DFT results

Calculations on Bi₃AsSe₂(010) [C2/c, #15] (thickness t = 20.7 Å) with r2SCAN meta-GGA yield a density of states within about 0.2 eV of the Fermi energy of 0.490 states/eV per atom.
Calculations on GaAl5P3Sb3 [Pmm2] with PET-MAD-S 1.6 (machine-learned potential) yield a G_H of 36.52 GPa, a VRH-averaged elastic modulus E of 91.78 GPa, a Poisson's ratio (Voigt–Reuss–Hill average) of 0.256, a Vickers hardness (empirical model) of 5.515 GPa, an isotropic aggregate V_P of 5.463 km s⁻¹ and a transverse elastic wave velocity in the polycrystal of 3.127 km s⁻¹.
Calculations on Rh₂AsBi(100) [P2₁/c, #14] (thickness t = 7.6 Å) with DFT (PBEsol) yield a theoretical band gap E_g of 0.00 eV.
Calculations on Ca_Ba (4-fold site) in YBa₃Sb₃ [C2/c, #15] (sublattice concentration 1/12) with r2SCAN meta-GGA yield a lattice parameter along the a axis of 10.65 Å, a b-axis lattice constant of 13.69 Å, a unit cell dimension c of 8.590 Å, a mean distance between the dopant and its 4 nearest neighbours of 3.336 Å and a change in average atomic volume of -1.418 %.
With DFT (PBEsol), we obtain for VNa₂KO₄(100) [I4̄2m, #121] (thickness t = 11.5 Å) a theoretical band gap E_g of 3.52 eV.
With HSE06 hybrid DFT, we obtain for As substituting for Si (3-fold site) in ZrPtSi2 [Cmcm] (1 in 36) a density of states within about 0.4 eV of the Fermi energy of 0.190 states/eV per atom.
Calculations on Se_O (site 5 of 8) in Nb₂AlScO₈ [Cm, #8] (sublattice concentration 1/32) with HSE06 hybrid DFT yield a lattice parameter along the a axis of 12.46 Å, a b-axis lattice constant of 3.828 Å, a unit cell dimension c of 6.755 Å, a mean distance between the dopant and its 2 nearest neighbours of 2.444 Å and a change in average atomic volume of 1.484 %.
With r2SCAN meta-GGA, we obtain for S_Sb in Ti₂Sr₂Sb₂OF₂ [I4/mmm, #139] (sublattice concentration 1/8) a substitution energy of -1.55 eV.